Simulation summary

CuP4 [P2_1/c], (010) surface, 9.7 Å slab by v2-sregTM (remark: doubtful) -> density of states within about 0.2 eV of the Fermi level 0.341 states/eV per atom
Ru2PtNiAl4 [P4/mmm], Li substituting for Ni, 1/4 substitution by PBEsol+DMFT -> largest lasting moment of a d shell in the paramagnet 0.047 μB, largest instantaneous moment of a d shell 1.352 μB
ThNiAl [P-62m], (10-10) surface, 6.0 Å slab by MGGAC -> work function 2.85 eV
Ca2AuGa [Fm-3m], Cd substituting for Ga, 1/8 substitution by HSE12s -> density of states within about 0.4 eV of the Fermi level 0.494 states/eV per atom
Li2SrCaMg2Si2N6 [C2] by DFT (PBEsol) -> mean electron effective mass 0.38 m_e
MoWCo4Ni2 [Cmmm] by r2SCAN+rVV10 -> volume 11.3 Å³/atom
AsP [P2_1/m], freestanding sheet, 1L by HSE06+D3(BJ) -> ionization energy 6.03 eV
Ta4Rh5 [I4/mmm], (100) surface, 12.6 Å slab by PET-OMat-S (machine-learned potential) -> surface energy 2.55 J/m2
TaIr [Pmma], W substituting for Ir (site 1 of 2), 1/12 substitution by PET-OMAD-S (machine-learned potential) -> substitution energy 1.84 eV
RhPtGe [F-43m], neutral missing Pt atom, periodic cell with 24 atoms by HSE06 hybrid DFT -> density of states within about 0.4 eV of the Fermi level 0.299 states/eV per atom
YNi2CuGa4 [R-3m], (11-20) surface, 10.1 Å film by DFT-LDA -> work function 4.46 eV
ZrTi2Pt3Si3 [P3m1], (11-20) surface, 8.4 Å slab by TM (remark: doubtful: it includes the strain energy of another functional's geometry) -> surface energy 2.33 J/m2
V3WCr [C2/m], (001) surface, 5.8 Å slab by N12 (remark: doubtful: it includes the strain energy of another functional's geometry) -> surface energy 3.26 J/m2
Cs2Rh2SeS3 [Cm] by r2SCAN+SOC (remark: doubtful) -> hole mass (harmonic mean over directions) 1.000 m_e
TaMoSe4 [Cm] by SevenNet-l3i5 (machine-learned potential) (remark: doubtful: it includes the strain energy of another functional's geometry) -> formation energy -0.74 eV/atom
TaNbGe [Pnma], (001) surface, 16.9 Å slab by HSE06 hybrid DFT -> calculated band gap 0.00 eV